Calculated properties

## B2 PdIn, (110) top surface, current along [001], single crystal with fully diffuse surfaces
r2SCAN + a Boltzmann size-effect model results
remark: not checked against measurements; its bulk resistivity comes from a calculation that missed its lab check
resistivity of a 5 nm wide square wire at 295 K: 28.9 micro-ohm cm
resistivity of a 10 nm wide square wire at 295 K: 19.8 micro-ohm cm
resistivity of a 20 nm wide square wire at 295 K: 14.9 micro-ohm cm

## MgIn3 (space group Pm-3m), (111) top surface, current along [10-1], single crystal with fully diffuse surfaces
r2SCAN + a Boltzmann size-effect model results
remark: not checked against measurements; its bulk resistivity comes from a calculation that missed its lab check
resistivity of a 5 nm wide square wire at 295 K: 25.0 micro-ohm cm
resistivity of a 10 nm wide square wire at 295 K: 16.7 micro-ohm cm
resistivity of a 20 nm wide square wire at 295 K: 12.3 micro-ohm cm

## YRu₂Si₂ (space group I4/mmm, no. 139), (101) top surface, current along [010], single crystal with fully diffuse surfaces
r2SCAN + a Boltzmann size-effect model results
remark: not checked against measurements; its bulk resistivity comes from a calculation that missed its lab check
resistivity of a 5 nm wide square wire at 295 K: 58.9 micro-ohm cm
resistivity of a 10 nm wide square wire at 295 K: 38.0 micro-ohm cm
resistivity of a 20 nm wide square wire at 295 K: 27.6 micro-ohm cm

## C15 TiCr₂, (001) top surface, current in that plane and perpendicular to [110], single crystal with fully diffuse surfaces
r2SCAN + a Boltzmann size-effect model results
remark: not checked against measurements; its bulk resistivity comes from a calculation that missed its lab check
resistivity of a 5 nm wide square wire at 295 K: 38.5 micro-ohm cm
resistivity of a 10 nm wide square wire at 295 K: 26.5 micro-ohm cm
resistivity of a 20 nm wide square wire at 295 K: 20.2 micro-ohm cm